Mg2AgAu5 (space group Pbam, No. 55) was studied in r2SCAN meta-GGA, where its reflectance (λ = 450 nm) equals 57 %, its reflectance (λ = 550 nm) equals 67 %, its reflectance (λ = 633 nm) equals 78 % and its reflectance (λ = 650 nm) equals 80 %.
LaRu4Ge6 (space group I-42m) was studied in r2SCAN meta-GGA, where its reflectance (λ = 450 nm) equals 49 %, its reflectance (λ = 550 nm) equals 49 %, its reflectance (λ = 633 nm) equals 45 % and its reflectance (λ = 650 nm) equals 45 %.
Ir2TaAl (space group P4/mmm, No. 123) was studied in r2SCAN meta-GGA, where its reflectance (λ = 450 nm) equals 49 %, its reflectance (λ = 550 nm) equals 47 %, its reflectance (λ = 633 nm) equals 46 % and its reflectance (λ = 650 nm) equals 45 %.
Within r2SCAN meta-GGA, HfIr2Au (space group P4/mmm) is found to have a reflectance (λ = 450 nm) of 57 %, a reflectance (λ = 550 nm) of 51 %, a reflectance (λ = 633 nm) of 50 % and a reflectance (λ = 650 nm) of 50 %.
V5CrFe2 (space group I4/mmm) was studied in r2SCAN meta-GGA, where its reflectance (λ = 450 nm) equals 58 %, its reflectance (λ = 550 nm) equals 58 %, its reflectance (λ = 633 nm) equals 55 % and its reflectance (λ = 650 nm) equals 55 %.
Sc6MgRu5 (space group Immm, No. 71) was studied in r2SCAN meta-GGA, where its reflectance (λ = 450 nm) equals 42 %, its reflectance (λ = 550 nm) equals 46 %, its reflectance (λ = 633 nm) equals 47 % and its reflectance (λ = 650 nm) equals 47 %.
Within r2SCAN meta-GGA, Ba2CaPd4In3 (space group P-4m2) is found to have a reflectance (λ = 450 nm) of 39 %, a reflectance (λ = 550 nm) of 57 %, a reflectance (λ = 633 nm) of 63 % and a reflectance (λ = 650 nm) of 62 %.
Within r2SCAN meta-GGA, Sc4CoCu2Zn (space group R-3m, No. 166) is found to have a reflectance (λ = 450 nm) of 38 %, a reflectance (λ = 550 nm) of 42 %, a reflectance (λ = 633 nm) of 44 % and a reflectance (λ = 650 nm) of 45 %.